Computed values

4H-silicon carbide, Cl substituting for C paired with vanadium substituting for Si, 4H polytype, charge +3, spin 1/2, on the quasi-cubic site of C and the quasi-cubic site of Si, about Cs symmetry, nucleus: C with 3 Si at 1.87 to 1.92 Å and 1 V at 1.88 Å, 1.88 Å from the atom with the most spin by HSE06 → smallest-magnitude principal value of the ¹³C hyperfine tensor -15.5 MHz, ¹³C hyperfine tensor eigenvalue with the second-largest absolute value -16.0 MHz, ¹³C hyperfine tensor eigenvalue with the largest absolute value -22.7 MHz, core spin-polarisation contribution to the ¹³C Fermi contact term 7.01 MHz
diamond (carbon), substitutional Al paired with substitutional Sn (Al_C–Sn_C), charge 0, spin 1/2, about Cs symmetry, nucleus: C with 4 C at 1.50 to 1.62 Å and 1 Al at 2.11 Å, 2.98 Å from the atom with the most spin, mean of 2 alike by HSE06 → smallest-magnitude principal value of the ¹³C hyperfine tensor -12.5 MHz, ¹³C hyperfine tensor eigenvalue with the second-largest absolute value -15.5 MHz, ¹³C hyperfine tensor eigenvalue with the largest absolute value -16.5 MHz, core spin-polarisation contribution to the ¹³C Fermi contact term 1.09 MHz